Calculated properties

the aqueous cleavage of the Si-O bond of Si(OSiH3)(OH)2-OSiH3 (a cluster model of SiO2) by acid hydrolysis with H3O⁺, 6 further explicit waters, etchant at 1 mol/L, associative path | ωB97M-V/C-PCM//B3LYP-D4 (remark: this method missed its lab check; probably too high, as the hydronium must stay beside the bond) | Gibbs free energy barrier at 25 °C (largest rise from the reactants or any preceding minimum) 88.7 kJ/mol | common logarithm of the transition-state theory (TST) rate per bond per second in 1 molar etchant at 25 °C -2.8